DFT results

[r²SCAN+rVV10 with HSE06 band edges] P-4m2 AlInAs2(100) [zincblende (110)] on I-42d CdGeAs2(110) (remark: not checked against measurements): valence band offset (AlInAs₂ relative to CdGeAs₂) = -0.24 eV, conduction band offset (AlInAs₂ relative to CdGeAs₂) = 0.70 eV
[r²SCAN+rVV10 with HSE06 band edges] cubic Y₂O₃(110) on top of cubic GaP(110): valence band offset (Y₂O₃ relative to GaP) = -2.94 eV, conduction band offset (Y₂O₃ relative to GaP) = 0.52 eV
[r²SCAN+rVV10 with HSE06 band edges] I4/mcm RbN3(112) on Fm-3m CaSe(100): valence band offset (RbN₃ relative to CaSe) = -1.86 eV, conduction band offset (RbN₃ relative to CaSe) = 0.85 eV
[r²SCAN+rVV10 with HSE06 band edges] I4/mmm Sr2ZnN2(110) on P63mc BeO(10-10): valence band offset (Sr₂ZnN₂ relative to BeO) = 3.48 eV, conduction band offset (Sr₂ZnN₂ relative to BeO) = -4.49 eV
[r²SCAN+rVV10 with HSE06 band edges] P2/c YTaO4(11-1) on Pmn21 Cu2MgSiS4(010): valence band offset (YTaO₄ relative to Cu₂MgSiS₄) = -3.23 eV, conduction band offset (YTaO₄ relative to Cu₂MgSiS₄) = -0.70 eV
[r²SCAN+rVV10 with HSE06 band edges] Pbam Pb3O4(100) on R3m BaTiO3(11-20): valence band offset (Pb₃O₄ relative to BaTiO₃) = 0.70 eV, conduction band offset (Pb₃O₄ relative to BaTiO₃) = -1.23 eV
[r²SCAN+rVV10 with HSE06 band edges] rhombohedral CuInO₂(01-12) on top of tetragonal PtS(110): valence band offset (CuInO₂ relative to PtS) = -0.13 eV, conduction band offset (CuInO₂ relative to PtS) = -0.01 eV
[r²SCAN+rVV10 with dielectric-dependent hybrid r²SCAN band edges] tetragonal ZnSnAs₂(100) on top of cubic CdS(100), fit 2 (remark: not checked against measurements): valence band offset (ZnSnAs₂ relative to CdS) = 1.46 eV, conduction band offset (ZnSnAs₂ relative to CdS) = -0.52 eV
[r²SCAN+rVV10 with dielectric-dependent hybrid r²SCAN band edges] tetragonal Ga₂AsP(001) [zincblende (100)] on top of tetragonal ZnSiAs₂(100), fit 4 (remark: not checked against measurements): valence band offset (Ga₂AsP relative to ZnSiAs₂) = -0.08 eV, conduction band offset (Ga₂AsP relative to ZnSiAs₂) = 0.00 eV
[r²SCAN+rVV10 with HSE06 band edges] cubic GaP(100) on top of tetragonal ZnSnP₂(100), fit 3 (remark: not checked against measurements): valence band offset (GaP relative to ZnSnP₂) = -0.18 eV, conduction band offset (GaP relative to ZnSnP₂) = 0.31 eV
[HSE06 hybrid DFT] cubic ZnSe(110) on top of tetragonal ZnGeAs₂(110) (remark: not checked against measurements): valence band offset (ZnSe relative to ZnGeAs₂) = -1.03 eV, conduction band offset (ZnSe relative to ZnGeAs₂) = 0.27 eV
[r²SCAN+rVV10 with dielectric-dependent hybrid r²SCAN band edges] tetragonal AgGaS₂(110) on top of tetragonal ZnSiAs₂(110), fit 2 (remark: this method missed its lab check): valence band offset (AgGaS₂ relative to ZnSiAs₂) = -1.02 eV, conduction band offset (AgGaS₂ relative to ZnSiAs₂) = -0.14 eV
[r²SCAN+rVV10 with HSE06 band edges] rhombohedral MgAl₂Se₄(0001) on top of fluorite CaF₂(111): valence band offset (MgAl₂Se₄ relative to CaF₂) = 4.00 eV, conduction band offset (MgAl₂Se₄ relative to CaF₂) = -3.53 eV
[r²SCAN+rVV10 with HSE06 band edges] tetragonal ScVO₄(101) on top of tetragonal AlInAs₂(112) [zincblende (110)]: valence band offset (ScVO₄ relative to AlInAs₂) = -3.44 eV, conduction band offset (ScVO₄ relative to AlInAs₂) = -0.70 eV
[r²SCAN+rVV10 with HSE06 band edges] P-4m2 InGaP2(001) [zincblende (100)] on Fm-3m SrO(100): valence band offset (InGaP₂ relative to SrO) = 2.07 eV, conduction band offset (InGaP₂ relative to SrO) = -0.92 eV
[r²SCAN+rVV10 with HSE06 band edges] tetragonal MgF₂(101) on top of trigonal CaMg₂Sb₂(0001): valence band offset (MgF₂ relative to CaMg₂Sb₂) = -7.18 eV, conduction band offset (MgF₂ relative to CaMg₂Sb₂) = 1.28 eV
[r²SCAN+rVV10 with HSE06 band edges] orthorhombic TiP₂S₆(110) on top of rhombohedral ScAlCO(01-12): valence band offset (TiP₂S₆ relative to ScAlCO) = -1.61 eV, conduction band offset (TiP₂S₆ relative to ScAlCO) = -0.45 eV
[HSE06 hybrid DFT] P-4m2 AlGaAs2(100) [zincblende (110)] on P-4m2 Ga2AsP(112) [zincblende (110)], fit 4 (remark: not checked against measurements): valence band offset (AlGaAs₂ relative to Ga₂AsP) = -0.02 eV, conduction band offset (AlGaAs₂ relative to Ga₂AsP) = -0.02 eV
[HSE06 hybrid DFT] tetragonal CuInSe₂(110) on top of cubic Ge(110): valence band offset (CuInSe₂ relative to Ge) = -0.76 eV [measured: the interface of Ge with CuInSe2: valence band offset = 0.48 eV (Ge's edge is the higher, amorphous Ge on fractured CuInSe2, photoemission)]
[r²SCAN+rVV10 with HSE06 band edges] Fm-3m BaF2(111) on P21/m Bi2In4S9(001): valence band offset (BaF₂ relative to Bi₂In₄S₉) = -3.52 eV, conduction band offset (BaF₂ relative to Bi₂In₄S₉) = 3.01 eV
[r²SCAN+rVV10 with HSE06 band edges] tetragonal CuInS₂(101) on top of SiO₂(110) [I-42d]: valence band offset (CuInS₂ relative to SiO₂) = 3.40 eV, conduction band offset (CuInS₂ relative to SiO₂) = -3.24 eV
[r²SCAN+rVV10 with HSE06 band edges] cubic CdS(110) on top of orthorhombic ScAlO₃(100): valence band offset (CdS relative to ScAlO₃) = 2.00 eV, conduction band offset (CdS relative to ScAlO₃) = -2.43 eV
[r²SCAN+rVV10 with HSE06 band edges] tetragonal MnF₂(101) on top of zircon-type ZrSiO₄(110): valence band offset (MnF₂ relative to ZrSiO₄) = 0.84 eV, conduction band offset (MnF₂ relative to ZrSiO₄) = -0.83 eV
[r²SCAN+rVV10 with HSE06 band edges] Pnma NdBO3(101) on Cmc21 Si2N2O(110) (remark: 4f levels left out): valence band offset (NdBO₃ relative to Si₂N₂O) = -1.36 eV, conduction band offset (NdBO₃ relative to Si₂N₂O) = -1.59 eV